r2SCAN meta-GGA predicts that the (001) surface plane of Ga2CuBa [Cmcm, #63] (film thickness 10.6 Å) (remark: doubtful) has a density of states within about 0.2 eV of the Fermi level of 0.431 states/eV per atom.
DFT-LDA predicts that the (100) surface plane of MoCs2OF5 [I4mm, #107] (film thickness 12.9 Å) (remark: doubtful: it includes the strain energy of another functional's geometry) has a surface energy of 0.18 J/m2.
HSE06 hybrid DFT gives the (10-10) surface plane of In3Rh2La3 [P-62m, #189] (film thickness 13.2 Å) a calculated band gap of 0.00 eV.
vdW-DF predicts that the (11-20) surface plane of Ti4C2GeSn [P-6m2, #187] (film thickness 4.7 Å) (remark: doubtful: it includes the strain energy of another functional's geometry) has a surface energy of 2.09 J/m2.
r2SCAN meta-GGA predicts that the (110) surface plane of zircon-type VDyO4 (film thickness 5.0 Å) has a net moment of 0.83 μB/atom.
GGA-PBEsol gives TaCrAlC [P63mc] a calculated band gap of 0.00 eV.
HSE06 hybrid DFT predicts that AlGaInN2P [C2, #5] (remark: doubtful: it includes the strain energy of another functional's geometry) has an energy of mixing from Ga2AlN2P and In2AlN2P in the Imm2 structure of 4.446 meV/atom.
HSE06 hybrid DFT predicts that a neutral Te interstitial in Y6ZnTe3S2 [C2/m] (36-atom cell, from the pure elements) (remark: doubtful: it includes the strain energy of another functional's geometry) has a defect formation energy of 1.15 eV.
GGA-PBEsol predicts that a (010) surface slab of Pt2MoSi2Ge (slab thickness of about 9 Å, indexed in the ordered cell, Si atoms nearest the surface replaced with Ni) has a mean distance to the nearest neighbour of 2.430 Å, a height between the outermost atoms of 8.450 Å and a distance from a replaced site to the nearest atom of the rest of the film of 2.400 Å.
r2SCAN meta-GGA predicts that the (11-20) surface plane of GaZn2Au2Sc [P-3m1, #164] (film thickness 8.9 Å) has a mean distance to the nearest neighbour of 2.699 Å, a distance between the film's outermost nuclei of 6.936 Å and a shortest distance between two atoms of 2.570 Å.
r2SCAN meta-GGA gives Br substituting for Sb in zinc-blende GaSb [F-43m] (1 in 16) a lattice constant a of 6.169 Å, a mean distance from the doped site to its 4 nearest neighbours of 2.810 Å and a change in volume per atom of 1.835 %.
GGA-PBEsol predicts that the (001) surface of MoCo2 [Cmcm] (8.2 Å film) has a mean distance to the nearest neighbour of 2.438 Å, a distance between the film's outermost nuclei of 6.125 Å and a shortest distance between two atoms of 2.429 Å.
DFT-LDA predicts that the (001) surface of YS2 [P21/c] (3.9 Å film) (remark: doubtful: it includes the strain energy of another functional's geometry) has a surface energy of 0.76 J/m2.
SevenNet-l3i5 (machine-learned potential) gives In substituting for Ge in Ag2GeS3 [Cmc21] (1 in 6) a substitution energy of -0.13 eV.
HSE12 predicts that As substituting for S (As_S) in Al2SSe2 [I4_1md, #109] (substitution level 1/6) has a calculated widest gap near the Fermi level of 2.071 eV, a calculated gap between filled and empty levels of 2.071 eV, a net spin moment of the cell of 1 μB and a largest spin moment on one atom of 0.433 μB.
vdW-DF-cx gives In3Pd2Ca3Ge [P-62m, #189] (remark: doubtful: it includes the strain energy of another functional's geometry) an energy of formation of -0.63 eV/atom.